{"formula": "amorphous InGaZnO4 (a-InGaZnO4)", "case": "O atom (bonded to 2 In and 1 Zn; 2.76 Å from the defect) at an O vacancy (charge 0; the missing O was bonded to 1 In, 1 Ga and 2 Zn; nearest metals Zn at 1.5 Å, Ga at 2.0 Å, Zn at 2.3 Å, In at 2.9 Å and Ga at 3.3 Å)", "xc": "HSE06 on r²SCAN geometries", "remark": "such values missed their lab check; a learned potential made the glass; the sign means little, as η is near 1", "¹⁷O quadrupolar coupling constant C_Q [MHz]": 4.30}
{"formula": "amorphous In-Ga-Zn oxide (In:Ga:Zn = 4:1:1)", "case": "O atom (bonded to 4 In; 1.81 Å from the defect) at an O vacancy holding one H (charge -1; as H on metal; the missing O was bonded to 4 In; nearest metals Ga at 1.7 Å, In at 1.7 Å, In at 1.8 Å, In at 3.2 Å and Zn at 3.6 Å)", "xc": "LAK on r²SCAN geometries", "remark": "such values missed their lab check; a learned potential made the glass; it may ionize in a larger cell; metals trap two of the electrons, and in HSE06 such forms are almost never as stable as charge +1", "¹⁷O quadrupolar coupling constant C_Q [MHz]": -2.80}
{"formula": "amorphous Ga-Zn-O with Ga:Zn = 1:2", "case": "O atom (bonded to 2 Ga and 2 Zn at 1.88 to 2.09 Å), pristine, quenched model 2", "xc": "LAK on r²SCAN geometries", "remark": "such values missed their lab check; a learned potential made the glass", "¹⁷O quadrupolar coupling constant C_Q [MHz]": -1.66}
{"formula": "amorphous multicomponent oxide with In, Ga and Zn cations in a mole ratio of 2:1:1", "case": "O atom (bonded to 2 In and 2 Zn at 1.89 to 2.19 Å), pristine, quenched model 4", "xc": "LAK on r²SCAN geometries", "remark": "such values missed their lab check; a learned potential made the glass", "¹⁷O quadrupolar coupling constant C_Q [MHz]": 1.35}
{"formula": "amorphous multicomponent oxide with In, Ga and Zn cations in a mole ratio of 2:2:1", "case": "O atom (bonded to 3 In and 1 Zn at 2.00 to 2.19 Å), pristine, quenched model 3", "xc": "r²SCAN with semicore states", "remark": "such values missed their lab check; a learned potential made the glass", "¹⁷O quadrupolar coupling constant C_Q [MHz]": 1.35}
{"formula": "amorphous In-Ga-Zn oxide (In:Ga:Zn = 3:1:1)", "case": "O atom (bonded to 2 In, 1 Ga and 1 Zn at 1.80 to 2.22 Å), defect-free, quenched sample 2", "xc": "LAK on r²SCAN geometries", "remark": "such values missed their lab check; a learned potential made the glass", "¹⁷O quadrupolar coupling constant C_Q [MHz]": -2.17}
{"formula": "amorphous multicomponent oxide with In, Ga and Zn cations in a mole ratio of 3:1:2", "case": "O atom (bonded to 3 In at 2.08 to 2.16 Å), pristine, quenched model 1", "xc": "HSE06 on r²SCAN geometries", "remark": "such values missed their lab check; a learned potential made the glass", "¹⁷O quadrupolar coupling constant C_Q [MHz]": 4.44}
{"formula": "amorphous multicomponent oxide with In, Ga and Zn cations in a mole ratio of 1:3:2", "case": "O atom (bonded to 1 In, 2 Ga and 1 Zn; 2.87 Å from the defect) at an O vacancy (charge +2; the missing O was bonded to 1 In, 1 Ga and 1 Zn; nearest metals In at 2.4 Å, Zn at 2.4 Å, Ga at 3.2 Å, Ga at 3.3 Å and In at 3.4 Å)", "xc": "LAK on r²SCAN geometries", "remark": "such values missed their lab check; a learned potential made the glass; includes a lasting rearrangement of the glass", "¹⁷O quadrupolar coupling constant C_Q [MHz]": -2.82}
{"formula": "amorphous multicomponent oxide with In, Ga and Zn cations in a mole ratio of 10:1:1", "case": "O atom (bonded to 4 In; to 3 In without the defect; 3.67 Å from the defect) at interstitial H (charge -1; as a hydroxyl; nearest metals In at 2.4 Å, In at 2.5 Å, In at 2.6 Å, In at 2.7 Å and In at 2.9 Å)", "xc": "HSE06 on r²SCAN geometries", "remark": "such values missed their lab check; a learned potential made the glass; the structure isn't a minimum in HSE06; it may ionize in a larger cell; metals trap two of the electrons, and in HSE06 such forms are almost never as stable as charge +1; includes a lasting rearrangement of the glass", "¹⁷O quadrupolar coupling constant C_Q [MHz]": -2.25}
{"formula": "amorphous In-Ga oxide (In:Ga = 1:1)", "case": "O atom (bonded to 4 In at 2.10 to 2.32 Å), defect-free, quenched sample 4", "xc": "r2SCAN meta-GGA", "remark": "such values missed their lab check; a learned potential made the glass; the sign means little, as η is near 1", "¹⁷O quadrupolar coupling constant C_Q [MHz]": -1.41, "quadrupolar asymmetry": 0.91}
{"formula": "amorphous multicomponent oxide with In, Ga and Zn cations in a mole ratio of 4:2:3", "case": "O atom (bonded to 1 Ga and 2 Zn; to 1 In, 1 Ga and 2 Zn without the defect; 3.01 Å from the defect) at an O vacancy (charge +2; the missing O was bonded to 1 In, 2 Ga and 1 Zn; nearest metals In at 2.2 Å, Ga at 2.2 Å, Ga at 2.4 Å, Zn at 3.1 Å and Ga at 3.2 Å)", "xc": "r2SCAN meta-GGA", "remark": "such values missed their lab check; a learned potential made the glass; the structure isn't a minimum in HSE06", "¹⁷O quadrupolar coupling constant C_Q [MHz]": 3.71, "quadrupolar asymmetry": 0.72}
{"formula": "amorphous Ga-Zn-O with Ga:Zn = 1:1", "case": "O atom (bonded to 1 Ga and 2 Zn at 1.80 to 1.93 Å) (the lower in coupling of 2 such), pristine, quenched model 1", "xc": "LAK on r²SCAN geometries", "remark": "such values missed their lab check; a learned potential made the glass", "¹⁷O quadrupolar coupling constant C_Q [MHz]": 4.33}
{"formula": "amorphous multicomponent oxide with In, Ga and Zn cations in a mole ratio of 1:1:2", "case": "O atom (bonded to 2 Ga and 1 Zn; 2.93 Å from the defect) at interstitial H (charge -1; as H on metal; nearest metals Zn at 1.8 Å, In at 1.9 Å, Zn at 2.9 Å, Ga at 3.0 Å and Zn at 3.2 Å)", "xc": "HSE06 on r²SCAN geometries", "remark": "such values missed their lab check; a learned potential made the glass; usually not the lowest form at this charge", "¹⁷O quadrupolar coupling constant C_Q [MHz]": 5.02}
{"formula": "amorphous In-Ga-O with In:Ga = 1:2", "case": "O atom (bonded to 2 In and 1 Ga; 3.54 Å from the defect) at interstitial H (charge -1; as a hydroxyl; nearest metals In at 2.4 Å, In at 2.7 Å, In at 2.7 Å, In at 2.8 Å and In at 3.0 Å)", "xc": "LAK on r²SCAN geometries", "remark": "such values missed their lab check; a learned potential made the glass; it may ionize in a larger cell; metals trap two of the electrons, and in HSE06 such forms are almost never as stable as charge +1; includes a lasting rearrangement of the glass", "¹⁷O quadrupolar coupling constant C_Q [MHz]": -5.28}
{"formula": "amorphous In-Zn oxide (In:Zn = 1:5)", "case": "O atom (neighbours In at 2.10 Å (which has 5 O), Zn at 2.12 Å (4 O), In at 2.15 Å (6 O), In at 2.18 Å (5 O); 2.73 Å from the defect) at interstitial H (charge -1; as H on metal; nearest metals Zn at 1.7 Å, Zn at 1.9 Å, In at 2.5 Å, Zn at 2.6 Å and Zn at 2.7 Å)", "xc": "HSE06 on r²SCAN geometries", "remark": "such values missed their lab check; a learned potential made the glass; usually not the lowest form at this charge", "¹⁷O quadrupolar coupling constant C_Q [MHz]": 2.05, "quadrupolar asymmetry": 0.08}
{"formula": "amorphous multicomponent oxide with In, Ga and Zn cations in a mole ratio of 1:1:4", "case": "O atom (bonded to 1 In and 3 Zn at 1.92 to 2.15 Å), pristine, quenched model 2", "xc": "r2SCAN meta-GGA", "remark": "such values missed their lab check; a learned potential made the glass", "¹⁷O quadrupolar coupling constant C_Q [MHz]": -3.35, "quadrupolar asymmetry": 0.35}